Calculated properties

- C substituting for O in a Ti3AlC(001)/monoclinic HfO2(001)/Ti3AlC(001) stack, in the m-HfO2 dielectric, 9.2 Å from the terminating plane of the electrode at interface 1, first shell of 3 Hf, density per area 7.5×10¹³ cm⁻²: r²SCAN (remark: one site in one model) charge state adopted at the electrode's Fermi energy -2 e, Bader electron transfer from the defect to the electrode -0.21, Bader charge of the C atom -1.93 e, shortest bond distance from the C atom, to a neighboring Hf 2.090 Å
- Cl_O defect in an a-HfO2/a-SiO2 stack between TiN(001) electrodes with 1.7 surplus O/nm², 11.3 Å from the electrode's outer plane at interface 1 (with the amorphous HfO2) and 0.9 Å from the boundary between the oxides, in the amorphous HfO2, at a site bonded to 3 Hf, 8.6×10¹³ per cm²: r²SCAN (remark: one site in one model) charge state adopted at the electrode's Fermi energy 1 e, Bader electron transfer from the defect to the electrode 0.41, Bader charge of the Cl atom -0.74 e, shortest bond distance from the Cl atom, to a neighboring Hf 2.610 Å